Simulation summary

We ran DFT-HSE06 on KSbSe2 (space group C2/c) and found that its computed Eg (direct) is 1.999 eV.
We ran optB88-vdW on ScPt2Ga (space group P63/mmc) and found that its formation enthalpy is -1.04 eV per atom.
When V7W (space group I4/mmm) is calculated with DFT-HSE06 (remark: without LO-TO splitting), the maximum zone-center phonon frequency (no LO-TO splitting) is 280 1/cm.
When CdSe (space group P42/mnm) is calculated with AM05, the computed VBM–CBM gap is 0.72 eV. Measurements on CdSe (α, P63mc) find a band gap of 1.74 eV (298 K).
We ran r2SCAN+D3(BJ) on K4Na2PAs (space group P-6m2) and found that its computed VBM–CBM gap is 0.68 eV.
When Ga3AlSb4 (space group Amm2) (uniaxial strain ∥ [001]: +2.4%, transverse dimensions constant) is calculated with SOGGA (remark: without LO-TO splitting), the maximum zone-center phonon frequency (no LO-TO splitting) is 316 1/cm.
We ran DFT (LDA) on Sb4S3SeTe2 (space group R3m) and found that its mean atomic volume is 25.8 Å³ per atom.
We ran DFT-PBEsol on HgNi (space group Pm-3m) (-1.5% biaxial strain parallel to (001)) and found that its lowest Γ-point phonon frequency excluding acoustic modes (imaginary reported as negative) is 182.3 1/cm.
When Al2SiSe (space group I-42d) is calculated with DFT (LDA), the lowest Γ-point phonon frequency excluding acoustic modes (imaginary reported as negative) is 88.95 1/cm.
When Rb2Ga2SeTe3 (space group C2) is calculated with DFT (LDA), the electron effective mass m* is 0.24 m₀.
When TaNbAsN (space group Pc) is calculated with PET-OMAD-S (machine-learned potential), the mean atomic volume is 15.9 Å³ per atom.
When AlGa3SiO8 (space group Cm) is calculated with MACE-MPA-0 (machine-learned potential), the formation enthalpy is -2.40 eV per atom.
We ran DFT-HSE06 on NaLiV2S4 (space group P-3m1) (at the lattice parameters of NaLiTa2S4) and found that its mean distance to the closest neighbouring atom is 2.495 Å and its average nearest-neighbor distance at the 6-coordinate V site is 2.409 Å.
We ran HISS on Au5Ag (space group P-6m2) and found that its electronic density of states near the Fermi level (within about 0.2 eV) is 0.245 states/eV per atom.
We ran DFT-HSE06 on Mg2ScPd (space group F-43m) and found that its electronic density of states near the Fermi level (within about 0.2 eV) is 0.677 states/eV per atom, its mean Fermi speed is 4.915 10⁵ m/s, its Voigt–Reuss–Hill shear modulus is 24.87 GPa, its Young's modulus E in the Hill approximation is 66.86 GPa, its elastic modulus C11 is 88.75 GPa and its elastic modulus C12 is 62.76 GPa.
When β-PbO (space group Pbcm) is calculated with optB86b-vdW (remark: without LO-TO splitting), the maximum zone-center phonon frequency (no LO-TO splitting) is 410 1/cm.